Simulation summary

Cs2SnCl3Br (I4mm) | DFT-LDA | average volume per atom: 35.9 A^3/atom